Calculated properties

* GeSi2 (space group C2/m): r2SCAN directionally averaged hole effective mass (harmonic mean) 0.203 m_e
* ordered WS<sub>0.25</sub>Se<sub>1.75</sub> (space group #156): r2SCAN directionally averaged hole effective mass (harmonic mean) 0.901 m_e
* YLuSi<sub>2</sub>O<sub>7</sub> (space group #12): PBE (remark: doubtful) directionally averaged hole effective mass (harmonic mean) 2.671 m_e
* WMoTe4 (space group Pmmn), -1.5% uniaxial strain along [001]: PBE (remark: doubtful) directionally averaged hole effective mass (harmonic mean) 0.674 m_e
* Sc<sub>2</sub>InGaO<sub>6</sub> (space group #146), under biaxial strain of +1% in the (0001) plane: r2SCAN (remark: doubtful) directionally averaged hole effective mass (harmonic mean) 2.343 m_e
* Sc<sub>2</sub>In<sub>3</sub>B<sub>3</sub>N<sub>8</sub> (space group #6): r2SCAN directionally averaged hole effective mass (harmonic mean) 0.638 m_e
* Os<sub>2</sub>GaP (space group #4): PBEsol (remark: doubtful: the gap is so narrow that the bands may be inverted) directionally averaged hole effective mass (harmonic mean) 0.629 m_e
* CsSrCl3 (space group Cmcm), -0.75% biaxial strain in the (100) plane: PBEsol directionally averaged hole effective mass (harmonic mean) 1.509 m_e, strain energy 0.984 meV/atom, average in-plane stress (tensile positive) -0.342 GPa
* CaHgAsI (space group #25): PBE (remark: doubtful) directionally averaged hole effective mass (harmonic mean) 1.869 m_e
* MgGe2TeO6 (space group Fm-3m): LAK (remark: doubtful) directionally averaged hole effective mass (harmonic mean) 1.353 m_e
* ordered GeS<sub>0.25</sub>Se<sub>0.75</sub> (space group #6), under biaxial strain of +2.4% in the (001) plane: rSCAN directionally averaged hole effective mass (harmonic mean) 0.526 m_e
* MgZn<sub>2</sub>O<sub>3</sub> (space group #156), under biaxial strain of +2.4% in the (0001) plane: PBEsol directionally averaged hole effective mass (harmonic mean) 0.754 m_e, strain energy 8.145 meV/atom, average in-plane stress (tensile positive) 4.434 GPa